According to HSE06 ΔSCF on r2SCAN geometries, the O atom (of those within 4 Å) whose 1s level changes most at an O vacancy holding two H (charge 0) in In-Ga-O in the amorphous phase (In:Ga at. ratio 2:1) (remark: not checked against measurements; a learned potential made the glass; some sites aren't minima in HSE06; some sites include a lasting rearrangement of the glass) has an average O 1s chemical shift from the mean oxygen binding energy in the defect-free film (8 sites) of -0.09 eV, a XPS binding-energy shift of O 1s from the oxygen average in the defect-free film (lowest value among 8 sites) of -0.86 eV, an O 1s core-level binding energy shift relative to the O average in the defect-free film (maximum over 8 sites) of 0.43 eV and a 1σ spread of the O 1s core-level binding-energy shift over 8 sites of 0.38 eV.
According to r2SCAN+rVV10, W(NtBu)2(NMe2)2 adsorbed on Si0.5Ge0.5(100), with OH on each dimer's Si and H on its Ge, on alternate sides of the row (coverage 0.41 per nm², intact) (remark: one random arrangement of the alloy) has a d_min(H···N) for O-H···N hydrogen bonds donated by the surface of 1.88 Å, a maximum adsorption-induced W–N bond length change of 0.032 Å and a maximum adsorption-induced C–N bond length change of 0.011 Å.
According to r2SCAN, an O atom (bonded to 1 In, 1 Ga and 2 Zn; 3.38 Å from the defect) at an O vacancy holding one H (charge -1; as H on metal; the missing O was bonded to 1 In, 1 Ga and 1 Zn; nearest metals Ga at 1.6 Å, Zn at 1.7 Å, In at 2.5 Å, Zn at 3.2 Å and Ga at 3.2 Å) in amorphous In-Ga-Zn-O (In:Ga:Zn = 1:2:1) (remark: not checked against measurements; a learned potential made the glass; metals trap two of the electrons, and in HSE06 such forms are almost never as stable as charge +1; without the cell's charged background, about 0.2 eV higher per unit of positive charge; with the core hole its sign may differ) has an O 1s XPS binding energy shift (initial-state approximation) referenced to the mean of all O sites in the defect-free film of 0.28 eV and an O 1s BE shift (initial state only, same atom, defective minus pristine) of 0.11 eV.
At the harmonic transition-state theory on optB88-vdW//rev-vdW-DF2 level, ZnI* + H* → Zn* + HI* on the Cu(111) surface (remark: the same calculation in rev-vdW-DF2 missed its lab check on barriers; an adsorbate has partly split; only an estimate, as no saddle converged) shows a log10(k_f/s⁻¹) at 200 °C, per site at unit coverages of -1.7, a log10(k_f/s⁻¹) at 300 °C, per site at unit coverages of 1.1 and a log10(k_f/s⁻¹) at 400 °C, per site at unit coverages of 3.1.
At the rev-vdW-DF2 level, the reaction Ni(CH2CHCH2)(Cp)* → Ni(CH2CHCH2)* + (Cp)* on Ni/Si-terminated NiSi(111) precovered with 2.6 H per nm² (A = 1.16 nm²) (remark: this method missed its lab check on clean surfaces' barriers; the barrier may be too high, as the path starts above the reactants' lowest state; the layer rearranges into a higher form than its reference, and a lower one may exist; the clean surface was searched harder than the layer; DFT didn't follow the whole path; the clean surface's value is doubtful) shows a transition-state energy relative to that on the clean surface, both referenced to the gas phase of 0.90 eV.
According to LAK on r2SCAN geometries, an O atom (bonded to 1 Ga and 3 Zn; 3.38 Å from the defect) at an O vacancy (charge 0; the missing O was bonded to 2 Ga and 2 Zn; nearest metals Zn at 2.1 Å, Ga at 2.2 Å, Ga at 2.2 Å, Zn at 2.3 Å and Ga at 3.5 Å) in Ga-Zn-O in the amorphous phase (Ga:Zn at. ratio 2:1) (remark: such values missed their lab check; a learned potential made the glass; the sign means little, as η is near 1) has an electric quadrupole coupling constant C_Q of the O-17 nucleus of 1.23 MHz.
According to r2SCAN+rVV10, ZrO₂ + 6.25 at.% Nd (cation basis), orthorhombic Pbca, antipolar, with 1.56% of O sites empty to balance the dopant charge (film constrained in plane to the (001) net of the polar phase, biaxially strained by +2%, own lowest-energy orientation, alloy modeled by one Zr₃₀Nd₂O₆₃ SQS) has an average Bader charge of Nd of 2.20 e, an average Bader charge of Zr of 2.68 e and an average Bader charge of O of -1.35 e.
At the DD-RSH-CAM level, a substitutional Gd impurity at the Ti site (Gd_Ti) in cubic SrTiO₃ [Pm3̄m, No. 221] shows a minimum Gd–O interatomic distance in charge state +1 of 2.16 Å, a displacement of Gd from the lattice site in charge state +1 of 0.16 Å, a minimum Gd–O interatomic distance in charge state -1 of 2.18 Å and a displacement of Gd from the lattice site in charge state -1 of 0.00 Å.
According to HSE06, a defect pair of a substitutional N impurity at the O site and a substitutional Ta impurity at the Hf site (N_O–Ta_Hf) in o-HfO₂ [Pca2₁, No. 29] (minimum-energy configuration at every charge state) (remark: not checked against measurements) has a relaxation volume for q = -1, E_F at the VBM of 1.4 Å3 and a defect relaxation volume in charge state -1 at E_F = E_CBM of 0.0 Å3.
According to optB88-vdW//rev-vdW-DF2, the reaction Al(CH3CH(CH2)CH3)(dmap)* → Al(dmap)* + CH3CH(CH2)CH3* on Al-terminated Ni2Al3(10-11) (dmap: 1-dimethylamino-2-propoxide) (remark: this method puts whole depositions too far uphill) has a surface reaction energy ΔE, each adsorbate in its own cell of 0.02 eV.
At the PBEsol ΔSCF on r2SCAN+rVV10 geometries level, a C atom (in C5HF6O2; bonded to H and 2 C) of reacted hexafluoroacetylacetone (enol) (split into C5HF6O2 (on Ti) and H (on O)) on bare (110) surface of rutile TiO₂ (θ = 0.87 nm⁻²) (remark: not checked against measurements; other products may be lower) shows a C 1s binding energy shift vs. C bound to H and 2 C in gaseous hexafluoroacetylacetone of -1.36 eV.
According to BEEF-vdW on rev-vdW-DF2 geometries, an ordered monolayer of the thiol C10H5F17S (R-SH → RS* + H*, R = 1H,1H,2H,2H-perfluorodecyl, H* on a surface anion) on bare α-Al2O3(1-102) (2.05 molecules per nm², 1 per cell) (remark: not checked against measurements) has a reaction energy per molecule relative to the uncoated surface and gas-phase molecules (negative = favorable) of -1.91 eV.
According to r2SCAN on r2SCAN+rVV10 geometries, an O atom (bonded to N of the surface) of reacted O3 (split into OH (with H from the slab, on Si), O (on Si) and O (on N)) on β-Si3N4(0001) with 6.0 Si-H and 6.0 NH per nm² (θ = 0.67 nm⁻²) (remark: other products may be lower) has a net Bader charge of the oxygen atom in the ground state of -0.33 e.
At the HSE06 ΔSCF on r2SCAN geometries level, a Ga atom (neighbours O at 1.87, 1.89, 1.92, 1.94 and 2.02 Å; nearest metal Ga at 3.05 Å; 2.59 Å from the defect) at interstitial H (charge +1; as a hydroxyl; nearest metals Ga at 2.4 Å, Ga at 2.6 Å, Ga at 2.6 Å, In at 2.6 Å and In at 2.9 Å) in amorphous In-Ga-Zn-O (In:Ga:Zn = 3:2:1) (remark: not checked against measurements; a learned potential made the glass; without the cell's charged background, about 0.2 eV higher per unit of positive charge) shows a Ga 2p chemical shift in binding energy, referenced to the average of all Ga sites in the defect-free film of 0.34 eV.
According to HSE06, interstitial O near the interface of amorphous HfO2 on amorphous InGaZnO4 (1.1 Å into the amorphous InGaZnO4 from interface 1, bonded to 1 Hf + 1 O + 1 Zn at charge +2, bonded to 2 In + 1 Zn at charge -2) (remark: one site in one model; shallow levels aren't counted; includes a wider rearrangement of the stack; the defect moves or rebonds away from this site) has an equilibrium trap charge state with E_F at E_v of a-InGaZnO₄ of 2 e and an equilibrium charge state at E_F = E_C in a-InGaZnO₄ of -2 e.
At the HSE06 on r2SCAN+rVV10 geometries level, lanthanum- and phosphorus-codoped HfO₂, space group Pbcn (No. 60), cation-site fractions 3.12% La and 3.12% P (σ = 0, single SQS configuration, Hf₃₀LaPO₆₄) (remark: not checked against measurements) shows an energy difference from the polar Pca2_1 phase, E − E(Pca2_1) of 3.8 meV per formula unit.
At the r2SCAN level, Zr at the (112̄1)[11̄00] symmetric tilt grain boundary of hcp Ru (0.84 nm² per solute atom) (remark: this method missed its lab check) shows an E_seg at the most favorable segregation site, relative to a substitutional site in bulk Ru (negative if bound) of -0.54 eV.
At the LDA level, Be-doped wurtzite ZnO with Be on 8.33% of cation sites ((0001) film with ε_xx = ε_yy = +1% in the film plane, one Zn₄₄Be₄O₄₈ SQS supercell, all dipoles reversed together via the layered hexagonal structure) (remark: the same calculation in r2SCAN+rVV10 missed its lab check; real films switch at far lower fields) shows a homogeneous-switching coercive field from the path's steepest slope, forward of 28.3 MV/cm and a backward intrinsic coercive field (maximum-slope estimate from the switching path) of 28.3 MV/cm.
According to LC-ωPBE-D3(BJ)/SMD//B3LYP-D4, the aqueous cleavage of the Si-Si bond of SiF3-SiH3 (a cluster model of silicon) by HF with H3O⁺ (3 further explicit waters, etchant at 1 mol/L, its parts already together, associative path) (remark: this method missed its lab check) has a ΔG_RC relative to isolated reactants (T = 25 °C) of 32.0 kJ mol⁻¹, an activation free energy ΔG‡ from the isolated reactants to TS1 at 25 °C (H transfer with formation of the Si-F bond) of 40.0 kJ mol⁻¹, a Gibbs free energy of the intermediate (adduct) relative to the separated reactants at 25 °C of 42.0 kJ mol⁻¹, a Gibbs free energy of TS2 (Si–Si cleavage and H transfer) relative to the separated reactants at 25 °C of 157.6 kJ mol⁻¹ and a free energy of the product complex with respect to the isolated reactants at 25 °C of -69.5 kJ mol⁻¹.
According to ωB97M-V//ωB97X-D3(BJ), the gas-phase dissociation BMe3(PMe3)⁺ → BMe2(PMe3) + CH3⁺ (remark: not checked against measurements) has a dissociation energy D_0 of 5.29 eV.
At the PBEsol level, Pt_5 on bare wz-ZnO(101̄0) (lowest-energy geometry found, no chemical reaction with the support) (remark: the same calculation in r2SCAN+rVV10 missed its lab check; the intact adatom is only metastable; rests on an intact structure that is metastable against reacting with the surface) shows an E_detach (one atom to an isolated adatom) of 2.26 eV.
At the r2SCAN molecular dynamics level, one impact of a neutral 25 eV Ar atom on amorphous SiO2 with 2.1 OSiMe3 and 2.1 OH per nm² (incident along the normal, on a line that passes 1.65 Å from H 1.5 Å above the top and 0.92 Å from O 1.2 Å below the top, slab at 0 K, depths below the host's highest atom, negative above it) (remark: one trajectory, not a mean; a learned potential made the glass) shows a depth of the incident particle at 37.4 fs of -0.13 Å, a depth of the incident particle at 40 fs of 0.10 Å, a depth of the incident particle at 77 fs of 1.96 Å, a depth of the incident particle at 136.3 fs of 3.03 Å, a depth of the incident particle at 225 fs of 3.13 Å and a depth of the incident particle at 330.9 fs of 1.05 Å.
At the binary-encounter-Bethe (BEB) theory on G0W0 levels//ωB97X-D3(BJ) level, gaseous VOF3 (name: trifluorooxovanadium) (remark: not checked against measurements) shows a rate coefficient for ionization by electron impact (Maxwell–Boltzmann distribution, k_BT_e = 2 eV) of 2.1e-17 m³/s, a rate coefficient for ionization by electron impact (Maxwell–Boltzmann distribution, k_BT_e = 3 eV) of 3.6e-16 m³/s, a rate coefficient for ionization by electron impact (Maxwell–Boltzmann distribution, k_BT_e = 5 eV) of 4.2e-15 m³/s and a rate coefficient for ionization by electron impact (Maxwell–Boltzmann distribution, k_BT_e = 10 eV) of 3.3e-14 m³/s.
At the rev-vdW-DF2 level, the dissociation of adsorbed SiH₂I₂ into adsorbed SiHI₂ and H on Co/Si-terminated CoSi(100) with 5.1 preadsorbed I atoms per nm² (A = 1.17 nm²) (remark: this method missed its lab check on clean surfaces' barriers; the layer rearranges into a higher form than its reference, and a lower one may exist; the search may have missed a lower arrangement of the layer; any barrier to entering the layer is left out) shows a saddle-point energy with respect to the gaseous reactant of -0.05 eV.
According to HSE06, a defect pair of a substitutional C impurity at the N site and a substitutional P impurity at the Si site (C_N–P_Si) in sinoite (Si₂N₂O) (charge -1, spin 1/2, about C1 symmetry, nucleus: P with 1 C at 1.71 Å, 1 O at 1.74 Å and 2 N at 1.74 to 1.86 Å, part of the defect and with the most spin) (remark: this charge is never the stable one) has a local spin population from Voronoi analysis of 0.454 electrons, a s contribution to the site's PAW-sphere spin magnetisation of 0.141 electrons, a local p-channel spin population (PAW-sphere projection) of 0.166 electrons and a d-orbital spin population in the atom's PAW sphere of 0.025 electrons.
According to r2SCAN, an O vacancy in amorphous In2O3 (in cells of 150 atoms) (mean over sites) (remark: a learned potential made the glass; not checked against measurements; the RPA puts such levels lower in energy; leaves out sites that trap nothing, so probably too deep for the whole film; some of its traps are shallow in r2SCAN, and may ionise in a larger cell) has an E_CBM - E(0/2+) of -1.14 eV and a depth of the ε(+2/0) transition level below the CBM, after any downhill hop at each charge of -1.25 eV.
At the r2SCAN level, a defect pair of a substitutional B impurity at the Ga site and a native N interstitial (B_Ga–Nᵢ) in α-GaN (charge +1, Cs symmetry, local vibrational mode: the 5th highest of 8, in a phonon gap) shows a fractional contribution to the kinetic energy of the mode from one nitrogen atom located 1.65 Å from the defect boron of 0.27, a KE(defect N)/KE(mode) of 0.18, a fractional contribution to the kinetic energy of the mode from one nitrogen atom located 1.60 Å from the defect boron of 0.15, a fractional contribution to the kinetic energy of the mode from one nitrogen atom located 1.61 Å from the defect boron of 0.15, a normalised kinetic energy distribution (KED) weight in the mode for a neighbouring N atom 1.27 Å away from the defect's N of 0.07 and a KE(defect B)/KE(mode) of 0.07.
According to r2SCAN, an O atom (bonded to 3 Ga; 1.64 Å from the defect) at an O vacancy (charge +2; the missing O was bonded to 3 Ga; nearest metals Ga at 1.6 Å, Ga at 2.1 Å, Ga at 2.2 Å, Ga at 3.1 Å and Ga at 3.3 Å) in a-Ga₂O₃ (remark: such values missed their lab check; a learned potential made the glass; includes a lasting rearrangement of the glass) has an electric quadrupole coupling constant C_Q of the O-17 nucleus of 4.26 MHz and an EFG asymmetry parameter η of 0.26.
According to r2SCAN+rVV10 on rev-vdW-DF2 geometries, an ordered monolayer of the carboxylic acid C19H38O2 (R-COOH → RCOO* + ½ H2, R = octadecyl) on bare Nb(110) (4.34 molecules per nm², 1 per cell) (remark: not checked against measurements) has a work function of the surface without the monolayer of 4.67 eV.
At the r2SCAN level, an O atom (bonded to 3 In and 1 Zn; 3.15 Å from the defect) at an O vacancy holding one H (charge +1; as H on metal; the missing O was bonded to 2 In and 2 Zn; nearest metals Zn at 1.7 Å, Zn at 1.8 Å, In at 2.5 Å, In at 2.7 Å and Zn at 3.6 Å) in amorphous In-Ga-Zn-O (In:Ga:Zn = 3:1:1) (remark: such values missed their lab check; a learned potential made the glass) shows an electric quadrupole coupling constant C_Q of the O-17 nucleus of -1.85 MHz and an EFG asymmetry parameter η of 0.73.
According to r2SCAN, an O atom (bonded to 3 Ga; 2.92 Å from the defect) at an O vacancy (charge 0; the missing O was bonded to 3 Ga; nearest metals Ga at 1.5 Å, Ga at 1.8 Å, Ga at 2.4 Å, Ga at 2.9 Å and In at 3.6 Å) in In-Ga-O in the amorphous phase (In:Ga at. ratio 1:5) (remark: not checked against measurements; a learned potential made the glass; with the core hole its sign may differ) has an O 1s XPS binding energy shift (initial-state approximation) referenced to the mean of all O sites in the defect-free film of 0.59 eV and an O 1s BE shift (initial state only, same atom, defective minus pristine) of 0.10 eV.
At the LAK on r2SCAN geometries level, an In atom (with a share of the trapped electrons; neighbours O at 2.21, 2.24, 2.36 and 2.37 Å; nearest metal In at 3.07 Å; 2.1 Å from the defect) at an O vacancy holding one H (charge -1; as H on metal; the missing O was bonded to 3 In and 1 Zn; nearest metals In at 2.1 Å, Zn at 2.3 Å, In at 2.4 Å, In at 2.4 Å and In at 3.1 Å) in amorphous In-Ga-Zn-O (In:Ga:Zn = 1:3:6) (remark: such values missed their lab check, which had only other elements; a learned potential made the glass; it may ionize in a larger cell; metals trap two of the electrons, and in HSE06 such forms are almost never as stable as charge +1) shows a QCC C_Q for In-115 of -200 MHz and an EFG asymmetry parameter η of 0.50.